DFT results

Q: What does rev-vdW-DF2 give for subsurface interstitial N under the Si-terminated C54-TiSi2(111) surface (axes a < b < c, 1.5 N atoms/nm², most stable site 2.15 to 4.3 Å deep) (remark: this method missed its lab check on pure metals; the clean surface is partly reconstructed)?
A: The E_abs(N) vs. NH₃(g) − 3/2 H₂(g) (exothermic if < 0) is 1.09 eV and the energy with respect to surface-adsorbed N is 1.56 eV.

Q: What does TASK on r2SCAN+rVV10 geometries give for a shorted capacitor of wurtzite Al0.67Sc0.33N (0001) between Pt(111) electrodes (8 cation planes thick, ordered alloy with zigzag chains of the rarer cation, fcc Pt strained to fit the film, abrupt single-domain model, with 2/3 N added for each outermost cation at its top interface, at the top electrode) (remark: the same calculation in r2SCAN+rVV10 missed its lab check; an electrode reconstructed; includes any change in the interface's bonding)?
A: The change in electron barrier height on polarisation reversal (pointing away from the electrode minus towards it) is 0.11 eV.

Task: estimate the rev-vdW-DF2 result for free-standing 2H-WSe₂ ML with Ti at one W site and an H atom adsorbed beside it (remark: the same atoms are lower as another defect; a lower bound, as the guest's own compounds aren't counted; not checked against measurements).
Answer: W-rich formation energy of the neutral defect, with Ti and H chemical potentials set by hcp Ti and gaseous H₂ -0.17 eV and Se-rich formation energy of the neutral defect, with Ti and H chemical potentials set by hcp Ti and gaseous H₂ -1.65 eV

Q: What does optB86b-vdW give for a 5-layer stack of WS2 in AbA CaC AbA BcB CbC stacking (sites lettered from the bottom, anions in capitals) (remark: not checked against measurements)?
A: The electrostatic potential offset of layer 2 relative to layer 1 (averaged over each layer's atoms, layers labelled from the bottom) is 63.8 mV, the electrostatic potential offset of layer 3 relative to layer 2 (averaged over each layer's atoms, layers labelled from the bottom) is -57.0 mV, the electrostatic potential offset of layer 4 relative to layer 3 (averaged over each layer's atoms, layers labelled from the bottom) is -57.7 mV and the electrostatic potential offset of layer 5 relative to layer 4 (averaged over each layer's atoms, layers labelled from the bottom) is -7.9 mV.

Q: What does HSE06-D3(BJ) on r2SCAN+rVV10 geometries give for a bilayer of MoSSe (Se-Mo-S from the bottom) on MoSSe (S-Mo-Se from the bottom) in AbA CbC stacking (atomic planes listed from the bottom, A/B/C for anions and a/b/c for cations) (remark: not checked against measurements; sensitive to the layer spacing, which this method didn't relax)?
A: The energy difference ΔE with respect to the AbA BaB stacking order is 38.52 meV per unit cell.

Q: What does PBE0-D3(BJ)//ωB97X-D3(BJ) give for the gas-phase dissociative electron attachment e⁻ + GeHF2 → GeF2 + H⁻ (remark: not checked against measurements)?
A: The 0 K thermochemical threshold energy is 0.45 eV.

Q: What does B2GP-PLYP-D3(BJ)//ωB97X-D3(BJ) give for Cl atom loss from gaseous NiCl₂(thf) upon electron attachment to leave NiCl(thf)⁻ as weakly associated fragments (thf: tetrahydrofuran) (remark: not checked against measurements; a ground state's spin is unsure)?
A: The 0 K thermochemical threshold energy is 3.45 eV.

Task: estimate the optB88-vdW on rev-vdW-DF2 geometries result for an ordered monolayer of the carboxylic acid C9H18O2 (R-COOH → RCOO* + ½ H2, R = octyl) on pristine W(110) (remark: not checked against measurements; a small difference, which magnifies errors; at one density or more, a carboxylate has bent over, and binds through its carbon too).
Answer: reaction energy ΔEr per molecule inserted into the monolayer (from 3.54 to 4.04 molecules/nm², negative if downhill) -2.2 eV and reaction energy ΔEr per molecule inserted into the monolayer (from 4.04 to 4.72 molecules/nm², negative if downhill) -3.8 eV